[DFT-HSE06] Sn2Ni3 (space group C2/m, no. 12), point defect As_Sn (6-fold site), 1 of 12 replaced: DOS within ~0.4 eV of E_F = 0.387 states/eV per atom
[DFT-r2SCAN] In3Ca7O2 (space group Cmmm, no. 65), point defect V_O (q = 0), 24-site supercell (remark: doubtful: the average over energy may be far from the value at the Fermi level itself, and can even change the other way): DOS within ~0.4 eV of E_F = 0.383 states/eV per atom
[DFT-PBEsol] ZrCaLi2As4 (space group P4mm, no. 99), point defect Mg_Li, 12.5% Mg-doped: DOS within ~0.4 eV of E_F = 0.249 states/eV per atom
[v2-sregTM] Cu2GeS3 (space group Imm2): DOS within ~0.4 eV of E_F = 0.119 states/eV per atom